## NaGeCl3 [R3c], neutral Cl vacancy, 30-atom cell
DFT (r2SCAN) results
net μ$_{spin}$ per cell: 1 Bohr magnetons
largest atomic spin magnetic moment: 0.347 Bohr magnetons

## Sr$_3$Al$_3$Ge$_2$SbO$_{14}$ [#150], Ag-on-Sr substitution (Ag$_{\mathrm{Sr}}$), 1 in 6
PBEsol+SOC results
net μ$_{spin}$ per cell: 0.982 Bohr magnetons
largest atomic spin magnetic moment: 0.346 Bohr magnetons
maximum absolute site-resolved orbital moment m$_{orb}$: 0.069 Bohr magnetons

## MgZrSi$_2$O$_7$ [#5], neutral Si vacancy defect (Vac$_{\mathrm{Si}}$), 33-atom cell
MS1 results
net μ$_{spin}$ per cell: 4 Bohr magnetons
largest atomic spin magnetic moment: 0.737 Bohr magnetons

## YScGa$_2$N$_4$ [#10], neutral N vacancy defect (Vac$_{\mathrm{N}}$) (next to 3 Ga, 1 Sc and 2 Y), 32-atom cell
r2SCAN+D3(BJ) results
net μ$_{spin}$ per cell: 1 Bohr magnetons
largest atomic spin magnetic moment: 0.109 Bohr magnetons

## B2 RhAl [Pm-3m], Ru substituting for Al, 6.25% Ru
DFT (r2SCAN) results
remark: doubtful
net μ$_{spin}$ per cell: 3.55 Bohr magnetons
largest atomic spin magnetic moment: 2.200 Bohr magnetons

## LiAlMo$_2$O$_8$ [#2], vanadium-on-Mo substitution (site 1 of 2), 1 in 8
SCAN+rVV10 results
net μ$_{spin}$ per cell: 1 Bohr magnetons
largest atomic spin magnetic moment: 0.673 Bohr magnetons

## Be$_3$CdZn$_2$Te$_6$ [#156], Br-on-Te substitution (Br$_{\mathrm{Te}}$) (site 2 of 6), 1 in 24
DFT (PBEsol) results
remark: doubtful: the moment doesn't fit the electron count, so bands are partly filled on this k-mesh
net μ$_{spin}$ per cell: 0.557 Bohr magnetons
largest atomic spin magnetic moment: 0.032 Bohr magnetons

## chalcopyrite AgGaSe2 [I-42d], Au substituting for Ga, 1 in 8
hybrid DFT (HSE06) results
remark: doubtful
net μ$_{spin}$ per cell: 0.000 Bohr magnetons

## TiS3 [P21/m], Bi substituting for Ti, 1 in 8
DFT (LDA) results
remark: doubtful
net μ$_{spin}$ per cell: 0.281 Bohr magnetons
largest atomic spin magnetic moment: 0.020 Bohr magnetons

## FrPbF$_3$ [#161], Ga-on-Pb substitution (Ga$_{\mathrm{Pb}}$), 1 in 6
TASK results
net μ$_{spin}$ per cell: 1.004 Bohr magnetons
largest atomic spin magnetic moment: 0.551 Bohr magnetons

## K3TaNb2O9 [Pm], neutral Nb vacancy (site 1 of 2), 30-atom cell
DFT (LDA) results
remark: doubtful: the moment doesn't fit the electron count, so bands are partly filled on this k-mesh
net μ$_{spin}$ per cell: 4.875 Bohr magnetons
largest atomic spin magnetic moment: 0.913 Bohr magnetons

## Ba3ZnN2O [P4/mmm], Si substituting for N, 1 in 8
DFT (LDA) results
remark: doubtful: the moment doesn't fit the electron count, so bands are partly filled on this k-mesh
net μ$_{spin}$ per cell: 0.589 Bohr magnetons
largest atomic spin magnetic moment: 0.261 Bohr magnetons

## ilmenite-type NiTiO$_3$, Pd-on-Ni substitution (Pd$_{\mathrm{Ni}}$), 1 in 8
LDA+U results
remark: not the ground state; doubtful: a missing or small moment may come from starting with too little spin, or none
net μ$_{spin}$ per cell: 14.03 Bohr magnetons

## half-Heusler HfRhAs [#216], neutral Rh interstitial (Rh$_{\mathrm{i}}$), 24-atom cell
PBEsol+SOC results
net μ$_{spin}$ per cell: 1.06 Bohr magnetons
largest atomic spin magnetic moment: 0.452 Bohr magnetons
maximum absolute site-resolved orbital moment m$_{orb}$: 0.057 Bohr magnetons

## BaZnO2 [Cmcm], neutral Zn vacancy, 32-atom cell
r2SCAN+D3(BJ)-ATM results
net μ$_{spin}$ per cell: 2 Bohr magnetons
largest atomic spin magnetic moment: 0.257 Bohr magnetons

## MgNi$_2$IrO$_6$ [#146], neutral antisite Ni on the Ir sublattice (Ni$_{\mathrm{Ir}}$), 40-atom cell
optB88-vdW results
remark: doubtful
net μ$_{spin}$ per cell: 5 Bohr magnetons
largest atomic spin magnetic moment: 0.886 Bohr magnetons

## α-BaZrP$_2$O$_8$, N-on-O substitution (N$_{\mathrm{O}}$) (site 3 of 3), 1 in 24
WC results
net μ$_{spin}$ per cell: 1 Bohr magnetons
largest atomic spin magnetic moment: 0.776 Bohr magnetons

## PtS4F [P-1], O substituting for F, 1 in 4
rVV10 results
remark: doubtful
net μ$_{spin}$ per cell: 0.333 Bohr magnetons
largest atomic spin magnetic moment: 0.043 Bohr magnetons

## Al$_2$TaNbO$_8$ [#5], neutral antisite Ta on the Al sublattice (Ta$_{\mathrm{Al}}$) (site 1 of 2), 24-atom cell
mBJ results
remark: doubtful
net μ$_{spin}$ per cell: 2 Bohr magnetons
largest atomic spin magnetic moment: 0.922 Bohr magnetons

## MgVO$_3$ [#63], Si-on-Mg substitution (Si$_{\mathrm{Mg}}$), 1 in 6
DFT (r2SCAN) results
net μ$_{spin}$ per cell: 7.999 Bohr magnetons
largest atomic spin magnetic moment: 1.792 Bohr magnetons

## 8H-SiC, Ir-on-Si substitution (Ir$_{\mathrm{Si}}$) (site 3 of 4), 12.5% Ir
DFT (PBEsol) results
remark: doubtful
net μ$_{spin}$ per cell: 0.098 Bohr magnetons
largest atomic spin magnetic moment: 0.077 Bohr magnetons

## Zn$_2$PBr [#122], neutral H interstitial (H$_{\mathrm{i}}$), 32-atom cell
DFT (LDA) results
remark: doubtful: the moment doesn't fit the electron count, so bands are partly filled on this k-mesh
net μ$_{spin}$ per cell: 0.815 Bohr magnetons
largest atomic spin magnetic moment: 0.313 Bohr magnetons

## Ni$_2$GeO$_4$ [#227], P-on-O substitution (P$_{\mathrm{O}}$), 1 in 32
r2SCAN+rVV10 results
net μ$_{spin}$ per cell: 31 Bohr magnetons
largest atomic spin magnetic moment: 1.680 Bohr magnetons

## CaSnO3 [R-3], Mo substituting for Sn, 1 in 6
DFT (r2SCAN) results
net μ$_{spin}$ per cell: 2 Bohr magnetons

## FeC$_6$N$_6$H$_8$O$_2$ [#12], Si-on-N substitution (Si$_{\mathrm{N}}$) (next to 2 C), 1 in 12
r2SCAN+rVV10 results
net μ$_{spin}$ per cell: 9 Bohr magnetons
largest atomic spin magnetic moment: 3.673 Bohr magnetons

## Rb$_2$NaInF$_6$ [#225], Mg-on-Na substitution (Mg$_{\mathrm{Na}}$), 1 in 4
r2SCAN+rVV10 results
remark: doubtful
net μ$_{spin}$ per cell: 0.407 Bohr magnetons
largest atomic spin magnetic moment: 0.022 Bohr magnetons

## Na$_2$MnSnSe$_4$ [#82], Cr-on-Mn substitution (Cr$_{\mathrm{Mn}}$), 1 in 4
r2SCAN+rVV10 results
net μ$_{spin}$ per cell: 1 Bohr magnetons
largest atomic spin magnetic moment: 4.436 Bohr magnetons

## NiCu$_2$ [#164], neutral antisite Cu on the Ni sublattice (Cu$_{\mathrm{Ni}}$), 27-atom cell
r2SCAN+rVV10 results
remark: doubtful
net μ$_{spin}$ per cell: 2.782 Bohr magnetons

## MgCdZn2O4 [I-4], P substituting for O, 1 in 16
DFT (r2SCAN) results
remark: doubtful
net μ$_{spin}$ per cell: 0.333 Bohr magnetons
largest atomic spin magnetic moment: 0.121 Bohr magnetons

## GeS2 [I-42d], Bi substituting for S, 1 in 20
DFT (LDA) results
net μ$_{spin}$ per cell: 1 Bohr magnetons
largest atomic spin magnetic moment: 0.644 Bohr magnetons

## CaPS$_3$, neutral antisite S on the P sublattice (S$_{\mathrm{P}}$) in a sheet, 40-atom cell
DFT (r2SCAN) results
net μ$_{spin}$ per cell: 1 Bohr magnetons
largest atomic spin magnetic moment: 0.159 Bohr magnetons

## SrAl4O7 [C2/c], Se substituting for Al (site 1 of 2), 1 in 8
DFT (r2SCAN) results
net μ$_{spin}$ per cell: 1 Bohr magnetons